Compound & Symmetry & System & Theory & Spin polarization near the Fermi level [%] \\
\hline
Mo2Fe & Fmmm & (001) surface, 19.3 Å film & GGA-PBE & 0.14 \\